First-principles data

Formula; Case; Method; Remark; Transition level above valence band of 4H-SiC (+1/0) [eV]
interstitial H near the interface of SiO2 with the polar 4H-SiC faces, (0001) and (000-1); 2.4 Å into the 4H-SiC from interface 2, the C face, (000-1), of 4H-SiC against SiO2, bonded to 1 C + 1 Si at charge +1, bonded to 1 C at charge -1; DFT-r2SCAN; "one site in one model; one charge is only metastable; the same calculation in HSE06 missed its lab check"; -0.14